GeBi2Se4 (R-3m) was studied in HLE17, where its direction-averaged hole mass m_h (harmonic mean) equals 0.341 m₀.
Within DFT-PBEsol, Ba3In2As3P (C2) is found to have a direction-averaged hole mass m_h (harmonic mean) of 0.275 m₀, a Voigt–Reuss–Hill shear modulus of 21.39 GPa, a Hill-averaged Young's modulus of 54.67 GPa, a highest Γ-point phonon frequency of the simulation cell of 294.6 1/cm, a mixing energy relative to Ba3In2P4 and Ba3In2As4 in the C2/c structure of -6.817 meV atom⁻¹ and a Hill-averaged Poisson ratio of 0.278.
Within DFT-r2SCAN, Au2Al2STeSe2 (C2) is found to have a direction-averaged hole mass m_h (harmonic mean) of 0.680 m₀.
Within DFT-PBEsol, MgPb3SeSTe2 (Pm) is found to have a direction-averaged hole mass m_h (harmonic mean) of 0.569 m₀.